Q: What does DFT (r2SCAN) give for Mg5Pt10Si16 [F-43m]?
A: The bulk modulus is 142 GPa.

Task: estimate the DFT (r2SCAN) result for Mg2ZnSb2 [P3m1].
Answer: bulk modulus 49 GPa

Q: What does r²SCAN+rVV10 give for K3GdI3Br3 [R3]?
A: The bulk modulus is 14 GPa.

Q: What does DFT (r2SCAN) give for TiPd3Al [Cmcm]?
A: The bulk modulus is 175 GPa.

Task: estimate the DFT (r2SCAN) result for Ca2LaRuO6 [Pc].
Answer: bulk modulus 141 GPa

Q: What does DFT (r2SCAN) give for ordered MgSe0.5S0.5 [R-3m]?
A: The bulk modulus is 72 GPa.

Q: What does r²SCAN+rVV10 give for Mg2Ge2As3P [C2]?
A: The bulk modulus is 64 GPa.

Task: estimate the r²SCAN+rVV10 result for Ba9Ge4O [I4/m].
Answer: bulk modulus 28 GPa